Simulation summary

DFT-r2SCAN gives Sc₄Ni₂PtAu (R-3m) an average volume per atom of 17.2 Å3/atom.
r2SCAN+rVV10 predicts that BiSnTe₂ (Cmcm) has an average volume per atom of 31.8 Å3/atom.
DFT-r2SCAN predicts that LiCuPu₂O₈ (Cmmm) has an average volume per atom of 11.9 Å3/atom.
DFT-r2SCAN gives CuPd3Te6 (R3) an average volume per atom of 24.6 Å3/atom.